First-principles data

Within PBE0-D3(BJ), the gas-phase reaction Cu(hfac)2(py) → Cu(hfac)2 + pyridine (hfac: hexafluoroacetylacetonato, py: pyridine) is found to have a Cu-N bond length to the leaving ligand in the reactant of 2.011 Å, a summed Wiberg-Mayer bond order to the departing ligand of 0.29, a relaxed force constant of the dissociating bond of 110 N/m, a net Bader charge on the leaving group in the reactant of 0.18 e and a vertical electronic dissociation energy (unrelaxed fragments) of 158 kJ mol⁻¹.
the gas-phase reaction Cu(acac)(NMe3) → Cu(acac) + NMe3 (acac: acetylacetonato) was studied in PBE0-D3(BJ), where its Cu-N bond length to the leaving ligand in the reactant equals 1.953 Å, its summed Wiberg-Mayer bond order to the departing ligand equals 0.29, its relaxed force constant of the dissociating bond equals 141 N/m, its net Bader charge on the leaving group in the reactant equals 0.13 e and its vertical electronic dissociation energy (unrelaxed fragments) equals 162 kJ mol⁻¹.
the gas-phase reaction Cu(NEt2) → Cu + NEt2 was studied in PBE0-D3(BJ), where its Cu-N bond length to the leaving ligand in the reactant equals 1.820 Å, its summed Wiberg-Mayer bond order to the departing ligand equals 0.76, its relaxed force constant of the dissociating bond equals 236 N/m, its net Bader charge on the leaving group in the reactant equals -0.43 e and its vertical electronic dissociation energy (unrelaxed fragments) equals 184 kJ mol⁻¹.
the gas-phase reaction CuCl(NH3) → CuCl + NH3 was studied in PBE0-D3(BJ), where its Cu-N bond length to the leaving ligand in the reactant equals 1.914 Å, its summed Wiberg-Mayer bond order to the departing ligand equals 0.34, its relaxed force constant of the dissociating bond equals 170 N/m, its net Bader charge on the leaving group in the reactant equals 0.15 e and its vertical electronic dissociation energy (unrelaxed fragments) equals 182 kJ mol⁻¹.